Simulation summary

compound & symmetry & case & theory & remark & result \\
\hline
P (phosphorus) & - & 2D sheet, +0.8% uniaxial strain along the shortest lattice vector & PBEsol & - & total energy per atom referenced to zero strain 0.594 meV per atom; 2D uniaxial stress σ (positive in tension) 0.647 N/m \\
CsPbBr2I & Imma & Imma order & PBEsol & - & total-energy difference E − E(ordered P4/mmm) 0.943 meV per atom \\
Sr$_3$HfTi$_2$O$_9$ & #164 & - & PBEsol & - & mean electronic dielectric constant ε$_∞$ 5.574; long-wavelength index of refraction (isotropic average) 2.361; optical birefringence (extraordinary minus ordinary) -0.008 \\
Ta$_2$V$_2$TiC$_5$ & #139 & - & LAK & doubtful: it includes the strain energy of another functional's geometry & formation enthalpy -0.6 eV/atom \\
InTe (indium monotelluride) & - & 2D sheet & PBE & - & VBM depth below vacuum 5.4 eV \\
CoFe & #65 & - & EAM (force field) & - & Debye temperature from elastic constants 425.8 K \\
Cd$_2$SSe & #156 & P3m1 ordered phase, 17% dissimilar pairs & PBEsol & - & volume 26 Å³/atom \\
Si$_5$C$_7$ & #38 & external pressure of 0.5 GPa & r2SCAN+rVV10 & - & electronic DOS in a window of about ±0.4 eV centered on the Fermi energy 0.222 states/eV per atom \\
GeSi$_5$C$_6$ & #156 & external pressure of 6 GPa & r2SCAN+D3(BJ) & - & computed energy band gap 2.1 eV \\
Ho$_3$Mn$_5$Au$_4$Cu$_2$ & #59 & - & PBE & - & a 4.416 Å; b 13.12 Å; unit cell dimension c 8.939 Å \\
marcasite iron disulfide & - & biaxially strained by -1% in the (001) plane & PBEsol & - & computed direct gap E$_g$,dir 1.210 eV \\
Au$_2$In$_2$SeS$_3$ & #5 & - & PBEsol & doubtful & static ε$_r$ 15 \\
TiCoGa$_5$ & #123 & ε_[001] = +2%, uniaxial & rev-vdW-DF2 & - & electronic DOS in a window of about ±0.2 eV centered on the Fermi energy 0.408 states/eV per atom; total energy per atom referenced to zero strain 1.970 meV per atom; uniaxial normal stress (compression negative) 2.570 GPa \\
GeSnO4 & Cmmm & - & PBE & - & electron effective mass m* 0.17 mₑ \\
TaMoN2 & P-3m1 & - & PBEsol & - & formation enthalpy -0.9 eV/atom \\
SrAl2HfO6 & P4/mmm & - & HSE06+D3(BJ)-ATM & - & computed direct gap E$_g$,dir 4.318 eV \\
Pt$_8$Ge$_3$Si$_5$ & #6 & - & PBE & - & electronic DOS in a window of about ±0.4 eV centered on the Fermi energy 0.251 states/eV per atom \\
GdCo$_3$B$_2$ & #191 & ε_[0001] = -1.5%, uniaxial & PBEsol & - & computed energy band gap 0.0 eV \\
BiFeO$_3$ (bismuth ferrite) & #99 & - & rSCAN & doubtful: it includes the strain energy of another functional's geometry & formation enthalpy -1.5 eV/atom \\
CaFe$_2$ZrO$_6$ & #146 & - & CHGNet 0.3.0 (machine-learned potential) & doubtful: it relaxed to a cell whose proportions differ from the given one's by over 8% & elastic stiffness constant C$_{44}$ 45.98 GPa; ν (Hill average) 0.331; longitudinal wave velocity of the polycrystalline aggregate 6.270 km s⁻¹; isotropic aggregate V$_S$ 3.155 km s⁻¹; Debye temperature from elastic constants 459.3 K \\
gamma-Ag$_5$Zn$_8$ & - & ε_[111] = -1.5%, uniaxial & CHGNet 0.3.0 (machine-learned potential) & - & total energy per atom referenced to zero strain 0.536 meV per atom; uniaxial normal stress (compression negative) -0.728 GPa \\
Sn$_2$SSe$_3$ & #156 & - & LDA & - & volume 24 Å³/atom \\
InGaY$_2$N$_4$ & #111 & +1.5% biaxial strain in (100), no Poisson relaxation & PBE0@PBE & - & computed direct gap E$_g$,dir 2.154 eV \\
ScInAl$_2$O$_6$ & #164 & external pressure of 6 GPa & PBEsol & - & lowest q = 0 optical phonon frequency ν$_{opt}$ (minus sign if imaginary) 112.7 cm^-1; mean electronic dielectric constant ε$_∞$ 3.987 \\